First-principles data

Formula	System	Functional	Remark	Result
the reaction RhCl(CO)2* + B* → Rh(CO)2* + BCl* on Rh(111) precovered with 23.8 B per nm²	1.01 nm² cell	harmonic transition-state theory on RPBE//rev-vdW-DF2	the surface itself rearranges; an adsorbed state may be short-lived; it may split as it lands; the layer has a lower arrangement that the search missed; the barrier may be too high, as the path starts above the reactants' lowest state; the layer rearranges into a lower form than its reference; may be too fast, as any rise to the separated fragments isn't counted	base-10 logarithm of the per-site forward rate constant in s⁻¹ at 200 °C and unit coverages -10.7; base-10 logarithm of the per-site forward rate constant in s⁻¹ at 300 °C and unit coverages -6.6; base-10 logarithm of the per-site forward rate constant in s⁻¹ at 400 °C and unit coverages -3.7
surface reaction Al(CH<sub>3</sub>)<sub>3</sub>(ads) → Al(CH<sub>3</sub>)<sub>2</sub>(ads) + CH<sub>3</sub>(ads) on Mo(110) at an initial CH<sub>3</sub> coverage of 7.1 nm⁻²	supercell area of 1.12 nm²	harmonic transition-state theory on RPBE//rev-vdW-DF2	the layer rearranges into a higher form than its reference, and a lower one may exist; getting through the layer probably has a higher barrier; may be too fast, as any rise to the separated fragments isn't counted; the reactant is unbound in this method, so this means little	log10(k<sub>f</sub>/s⁻¹) at 200 °C -10.5; log10(k<sub>f</sub>/s⁻¹) at 300 °C -6.9; log10(k<sub>f</sub>/s⁻¹) at 400 °C -4.4
cyclo[C(C(CH<sub>3</sub>)<sub>2</sub>)CHCHC(CH<sub>3</sub>)CHCH]* + O* → cyclo[C(C(CH<sub>2</sub>)(CH<sub>3</sub>))CHCHC(CH<sub>3</sub>)CHCH]* + OH* on Ru(10-11)	-	harmonic transition-state theory on RPBE//rev-vdW-DF2	-	base-10 logarithm of the per-site forward rate constant in s⁻¹ at 200 °C and unit coverages -0.8; base-10 logarithm of the per-site forward rate constant in s⁻¹ at 300 °C and unit coverages 1.5; base-10 logarithm of the per-site forward rate constant in s⁻¹ at 400 °C and unit coverages 3.2; log10 of the reverse rate coefficient in s⁻¹ per surface site at 300 °C, for unit coverages of the reacting species 2.4
surface reaction CH<sub>3</sub>NHC_ads → CH<sub>3</sub>NC_ads + H_ads on single-crystal Co(0001)	-	harmonic transition-state theory on r2SCAN+rVV10//rev-vdW-DF2	the same calculation in rev-vdW-DF2 missed its lab check on barriers	log10(k<sub>f</sub>/s⁻¹) at 200 °C 2.1; log10(k<sub>f</sub>/s⁻¹) at 300 °C 3.9; log10(k<sub>f</sub>/s⁻¹) at 400 °C 5.2; log10 of the reverse rate coefficient in s⁻¹ per surface site at 300 °C, for unit coverages of the reacting species 1.9
Ta(CH<sub>3</sub>)<sub>3</sub>Cl* + Al(CH<sub>3</sub>)<sub>2</sub>Cl<sub>2</sub>* -> Ta(CH<sub>3</sub>)<sub>4</sub>Cl* + Al(CH<sub>3</sub>)Cl<sub>2</sub>* on Al-terminated Al<sub>3</sub>Ta (110)	-	harmonic transition-state theory on r2SCAN+rVV10//rev-vdW-DF2	the same calculation in rev-vdW-DF2 missed its lab check on barriers; the saddle is only one stage's, and another may be higher; DFT didn't follow the whole path	base-10 logarithm of the per-site forward rate constant in s⁻¹ at 200 °C and unit coverages -9.8; base-10 logarithm of the per-site forward rate constant in s⁻¹ at 300 °C and unit coverages -6.2; base-10 logarithm of the per-site forward rate constant in s⁻¹ at 400 °C and unit coverages -3.6; log10 of the reverse rate coefficient in s⁻¹ per surface site at 300 °C, for unit coverages of the reacting species -1.0
SiF<sub>4</sub>(ads) → SiF<sub>3</sub>(ads) + F(ads) on Si-terminated RhSi(011) (MnP type, axes b < a < c)	-	harmonic transition-state theory on optB88-vdW//rev-vdW-DF2	the same calculation in rev-vdW-DF2 missed its lab check on barriers	log10(k<sub>f</sub>/s⁻¹) at 200 °C 4.2; log10(k<sub>f</sub>/s⁻¹) at 300 °C 5.6; log10(k<sub>f</sub>/s⁻¹) at 400 °C 6.5; log10 of the reverse rate coefficient in s⁻¹ per surface site at 300 °C, for unit coverages of the reacting species -2.7; reactive sticking coefficient at 300 °C (log10) -6.8
surface dissociation step HCO* + * → CO* + H* on Al/Ni-terminated NiAl(110)	-	harmonic transition-state theory on r2SCAN+rVV10//rev-vdW-DF2	the same calculation in rev-vdW-DF2 missed its lab check on barriers	log10(k<sub>f</sub>/s⁻¹) at 200 °C 5.2; log10(k<sub>f</sub>/s⁻¹) at 300 °C 6.8; log10(k<sub>f</sub>/s⁻¹) at 400 °C 7.9; log10 of the reverse rate coefficient in s⁻¹ per surface site at 300 °C, for unit coverages of the reacting species -0.6
reaction IrO(cod)* → Ir(cod)* + O* on Ir(111)	cod: 1,5-cyclooctadiene	harmonic transition-state theory on RPBE//rev-vdW-DF2	-	log10(k<sub>f</sub>/s⁻¹) at 200 °C 13.0; log10(k<sub>f</sub>/s⁻¹) at 300 °C 13.0; log10(k<sub>f</sub>/s⁻¹) at 400 °C 13.0; log10 of the reverse rate coefficient in s⁻¹ per surface site at 300 °C, for unit coverages of the reacting species 9.4